Computed values

Fm-3m Au(100) on Pnma TlF3(010); r2SCAN+rVV10; minimum interfacial distance 2.34 Å; interfacial dipole energy -2.14 eV
orthorhombic ScAlN2(110) [wurtzite (10-10)] with an α-Al(110) overlayer; r2SCAN+rVV10; minimum interfacial distance 1.91 Å; interfacial dipole energy 1.77 eV